Calculated properties

Hf<sub>2</sub>TaMn<sub>3</sub> [P6<sub>3</sub>/mmc] by r2SCAN+rVV10 -> ΔE<sub>f</sub> -0.14 eV per atom
ScPtGe [Pnma] by r2SCAN+rVV10 -> average volume per atom 17.2 Å³ per atom